crystal  symmetry  case  functional  remark  result
Al7BN8  Cm, No. 8  Al-site Co, chemically ordered alloy, 4b position with a first shell of 4 N at a mean radius of 1.90 Å, growth most favourable to this defect, μ − μ_element = 0 eV for Co and -2.23 eV for Al  r2SCAN with HSE06 band edges  the host itself is unstable; the chemical potentials are unsure; not checked against measurements  E_f(q = +2, E_F = E_VBM) -0.11 eV; E_f(q = +1, E_F = E_VBM) 1.04 eV; E_f(q = 0, E_F = E_VBM) 2.17 eV; E_f(q = -1, E_F = E_VBM) 4.51 eV; E_f(q = -2, E_F = E_VBM) 9.05 eV; formation energy for E_F in the middle of the band gap 1.97 eV
A-type La2O3  -  Ge-Si pair (Ge_{La}–Si_{La}), charge state 0  r2SCAN  -  q_Bader(O) for one atom 4.0 Å from the defect center -1.40 e; q_Bader(O) for one atom 4.4 Å from the defect center -1.39 e; q_Bader(O) for one atom 4.5 Å from the defect center -1.40 e; q_Bader(O) for one atom 4.7 Å from the defect center -1.37 e; mean QTAIM charge q(La) of 2 atoms 4.8 Å from the centre of the defect 2.09 e; q_Bader(O) for one atom 5.6 Å from the defect center -1.40 e
α-phase AlF3(11-20)  -  reaction Al* + F* + HI(g) → AlI* + HF(g) at a top Al atom (originally bonded to 5 F), cell area 1.39 nm²  r2SCAN+rVV10  not checked against measurements  reaction energy ΔE for taking up the ligand 0.36 eV
N-adsorbed InP(110) (θ = 1.4 N/nm², initially adsorbate-free surface)  -  cell area 1.47 nm²  HSE06//r2SCAN+rVV10  a rebuilt layer, which a real surface needn't reach; r2SCAN+rVV10 missed its lab check on level shifts; this coverage is unstable against its neighbours, or a lower structure was missed  shift of the vacuum level from the unmodified surface, relative to the potential deep in the slab 0.32 eV
ZrHfO4  Pc, No. 7  Sr-Y pair (Sr_{Hf}–Y_{Zr}), polar orthorhombic phase, Hf and Zr in alternate (001) planes, charge -1, atom: O with 1 O at 1.49 Å, 1 Hf at 2.08 Å, 1 Y at 2.24 Å and 1 Sr at 2.64 Å, 2.2 Å from the defect  r2SCAN ΔSCF  such values missed their lab check; less sure, as charge may have moved towards the hole  ΔE_B(O 1s) relative to the same site in the perfect lattice 2.75 eV; O 1s BE shift referenced to the mean over O sites in the pristine host 2.53 eV; final-state contribution to the O 1s core-level shift relative to the same site in the perfect crystal 0.07 eV
o-HfO2  Pca21, No. 29  Ti-Y pair (Ti_{Hf}–Y_{Hf}), charge 0, spin 1/2, about C1 symmetry, nucleus: Y with 7 O at 2.14 to 2.55 Å, part of the defect, 4.67 Å from the atom with the most spin  PBEsol on HSE06 geometries  hardly checked against measurements for such a metal; a lower, rearranged state exists; the electron may be partly the host's own; the isotropic part lacks core polarization  isotropic HFCC of ⁸⁹Y -0.67 MHz; anisotropic ⁸⁹Y hyperfine parameter b (A∥ = a + 2b) -1.09 MHz
gaseous BMe2(OSiH3)  -  name: dimethyl(siloxy)borane  binary-encounter-Bethe (BEB) theory on G0W0 levels//ωB97X-D3(BJ)  not checked against measurements  total electron-impact ionization cross section at 12 eV 0.118 Å²; total electron-impact ionization cross section at 15 eV 1.30 Å²; total electron-impact ionization cross section at 20 eV 4.61 Å²; total electron-impact ionization cross section at 30 eV 9.36 Å²; total electron-impact ionization cross section at 50 eV 13.1 Å²; total electron-impact ionization cross section at 70 eV 13.9 Å²
h-BN  P63/mmc  C on N's site next to a vacancy of N, at the measured lattice, charge +1, spin 1/2, about Cs symmetry, nucleus: N with 3 B at 1.44 to 1.45 Å, 2.58 Å from the atom with the most spin  r2SCAN on HSE06 geometries  in a test radical the isotropic part was over 25% off the all-electron value  ¹⁴N Fermi contact hyperfine constant 1.56 MHz; ¹⁴N dipolar HFCC A_dip (A∥ = A_iso + 2A_dip) 1.52 MHz
amorphous In-Ga-Zn oxide (In:Ga:Zn = 1:1:4)  -  O atom (neighbours Zn at 1.94 Å (which has 4 O), Zn at 2.02 Å (4 O), Zn at 2.13 Å (3 O), In at 2.15 Å (5 O); 2.59 Å from the defect) at an O vacancy (charge 0; the missing O was bonded to 1 In and 3 Zn; nearest metals Zn at 1.5 Å, Zn at 1.6 Å, Zn at 1.6 Å, In at 2.4 Å and Zn at 3.6 Å)  HSE06 on r2SCAN geometries  such values missed their lab check; a learned potential made the glass; the sign means little, as η is near 1  NQCC C_Q for ¹⁷O -2.35 MHz; EFG tensor asymmetry 0.90
gas-phase ligand exchange Ti(N(CH3)2)3Cp + Si2H6 → TiH(N(CH3)2)2Cp + CH3N(CH3)SiH2SiH3  -  -  transition-state theory with Eckart tunneling on ωB97M-V//ωB97X-D3(BJ)  not checked against measurements  log₁₀ of the rate coefficient in cm³ molecule⁻¹ s⁻¹ at 100 °C in the high-pressure limit -24.0; log₁₀ of the rate coefficient in cm³ molecule⁻¹ s⁻¹ at 200 °C in the high-pressure limit -22.3; log₁₀ of the rate coefficient in cm³ molecule⁻¹ s⁻¹ at 300 °C in the high-pressure limit -21.2; log₁₀ of the rate coefficient in cm³ molecule⁻¹ s⁻¹ at 400 °C in the high-pressure limit -20.5
reaction Ru(hfac)2(CO)2* + O* → Ru(hfac)(CO)2* + CF3C(O)2CHC(CF3)O* on Ru(0001) precovered with 5.0 O per nm²  -  1.59 nm² cell, hfac: hexafluoroacetylacetonate  optB88-vdW//rev-vdW-DF2  the same calculation in rev-vdW-DF2 missed its lab check on clean surfaces' barriers; only an estimate, as no saddle converged; the clean surface's cell may differ in width; the clean surface's value is doubtful; it binds differently on the clean surface  coverage-induced shift of the transition-state energy from its clean-surface value, both relative to the gas phase 2.03 eV
4H-SiC  P63mc, No. 186  Si-C pair (Si_{C}–C_{i}), 4H, C(k) site, q = +1, S = 1/2, approx. Cs symmetry  r2SCAN on HSE06 geometries  this charge is never the stable one  net spin magnetization summed over all C sites 0.76 electrons; net spin magnetization summed over all Si sites 0.24 electrons
CH2NH adsorbed on Al-terminated NiAl(100)  -  -  rev-vdW-DF2  -  closest C(ads)–Al(surf) contact 2.08 Å; closest N(ads)–Al(surf) contact 1.96 Å; maximum C–H bond distance in the adsorbate 1.11 Å; C-N bond length of the adsorbed species 1.52 Å; N-H bond length of the adsorbed species 1.03 Å
NbSi2  P6222, No. 180  Sc diffusion via vacancies, substitutional on the Nb site, paired with V_Nb  r2SCAN  not checked against measurements; an upper bound; activation energies built on it missed their lab check  diffusion barrier along [001] 4.77 eV; upper bound on the migration barrier for three-dimensional diffusion 4.96 eV; E_saddle,max (solute hops) − E_min (solute–vacancy pair) 4.73 eV
thermal ALD of Ni2Si on Ni-terminated δ-Ni2Si(100) (axes b < a < c) from Ni(EtCp)2, then Si3H8  -  doses: 10 Pa for 2 s then 100 Pa for 10 s, with 5 s purges  a mean-field microkinetic model on optB88-vdW//rev-vdW-DF2 (worse than guessing on published processes)  this model missed its lab check; growth from the precursor alone may be false; the model has no sink for the precursor's carbon, so any that stays limits growth; saturation is unsure, as dense layers rebuild the surface; unlimited, CVD-like growth from an endless supply of gas, off the film's composition, with solid C favoured; not yet steady  net areal density of Ni atoms added per cycle at 300 °C 0.88 atoms/nm²; net areal density of Si atoms added per cycle at 300 °C 1.8 atoms/nm²
Ga-Zn-O in the amorphous phase (Ga:Zn at. ratio 1:2)  -  Zn atom (bonded to 4 O at 1.96 to 2.08 Å), defect-free, melt-quenched sample 4  r2SCAN with semicore states  such values missed their lab check; a learned potential made the glass; the sign means little, as η is near 1  electric quadrupole interaction constant C_Q(⁶⁷Zn) -22.7 MHz
(CH3)3CNH2 adsorbed on Pt(111)  -  -  rev-vdW-DF2  -  closest N(ads)–Pt(surf) contact 2.14 Å; longest intra-adsorbate C-C bond length 1.54 Å; C-N bond length of the adsorbed species 1.51 Å
the aqueous cleavage of the Si-Si bond of SiF3-SiH2SiH3 (a cluster model of silicon) by OH⁻  -  3 further explicit waters, etchant at 1 mol/L, associative path  DLPNO-CCSD(T)/CBS//B3LYP-D4 plus ωB97M-V/SMD solvation  this method missed its lab check; the change with temperature is unreliable  log10(k_Eyring/s⁻¹) per bond at 80 °C with 1 mol/L etchant 3.4
amorphous 3:2:1 indium-gallium-zinc oxide  -  O vacancy with one H 3.4 Å away (charge 0; as H on metal; the missing O was bonded to 1 Ga and 3 Zn; the metals nearest to the vacant site are Zn at 1.7 Å, Ga at 1.8 Å, Zn at 2.0 Å, In at 3.2 Å and Ga at 3.5 Å)  r2SCAN  not checked against measurements; a learned potential made the glass; this form is never the stable one in HSE06  square root of the second central moment of the full EPR spectrum due to In, Ga and H hyperfine interactions 64.7 mT; rms EPR linewidth ΔB_rms (whole pattern, In, Ga and H hyperfine structure, top-contributing nucleus left out) 7.4 mT; spin participation number divided by the number of atoms in the cell (N ≈ 170) 0.042
GaN(0001) with 75% of the surface Ga atoms terminated by NH2 and 25% by NH3  -  etch step *Ga + *NH2 + HF(g) + NH3(g) → *Ga-F + NH3(g) + NH3(g) (HF turning NH2 into NH3, with NH3 as the proton's relay), cell area 1.05 nm²  r2SCAN+rVV10  the polar slab has an unscreened field  zero-point correction to the activation barrier (from an intermediate) 0.01 eV; zero-point contribution to the energy of the transition state above the separated reactants 0.24 eV; zero-point-energy correction to the reactant co-adsorption energy before reaction 0.17 eV; zero-point correction to ΔE_r, non-interacting reactants to non-interacting products 0.01 eV
Ru interstitial in a-Y2O3  -  charge +2, Fermi level at the gap centre, ⟨lowest-energy site⟩ averaged over the simulation cells  r2SCAN+rVV10 on r2SCAN geometries  not checked against measurements; a learned potential made the glass; the glass settled further in some cells  solution energy referenced to bulk Ru 2.16 eV; solution energy with a gas-phase Ru atom as reference -4.51 eV
O vacancy near the interface of HfO2/SiO2 on the (110) surface of Si  -  0.5 Å into the amorphous SiO2 from interface 1, the upper (110) face of Si against SiO2, total charge 0, reaction: Si-Si + HF → Si-F + H-Si  r2SCAN+rVV10  one path at one site in one model; not checked against measurements  IS energy referenced to the separated reactants, neutral site and gas-phase HF 0.96 eV; apparent reaction barrier measured from the isolated neutral site and gaseous HF 1.18 eV; final-state energy, E_FS, with the bare neutral site and HF in the gas phase as the energy zero -1.35 eV
decomposition of chemisorbed or physisorbed CH3CC to surface-bound CH2CC and H on Al/Ru-terminated RuAl(110)  -  -  harmonic transition-state theory on rev-vdW-DF2  this method missed its lab check on barriers  base-10 logarithm of the forward reaction rate constant in s⁻¹ at 200 °C 6.3; base-10 logarithm of the forward reaction rate constant in s⁻¹ at 300 °C 7.5; base-10 logarithm of the forward reaction rate constant in s⁻¹ at 400 °C 8.4; log10 k_b (s⁻¹ per site, unit coverages) at 300 °C 7.5
amorphous In-Ga-Zn oxide (In:Ga:Zn = 1:4:1)  -  Zn atom (neighbours O at 1.94, 2.01 and 2.03 Å; H at 1.62 Å; nearest metal Ga at 2.92 Å; 1.57 Å from the defect) at an O vacancy holding one H (charge +1; as H on metal; the missing O was bonded to 2 Ga and 1 Zn; nearest metals Zn at 1.6 Å, Ga at 1.7 Å, Ga at 3.1 Å, Ga at 3.1 Å and Ga at 3.3 Å)  LAK on r2SCAN geometries  such values missed their lab check; a learned potential made the glass  electric quadrupole interaction constant C_Q(⁶⁷Zn) 19.9 MHz; EFG tensor asymmetry 0.40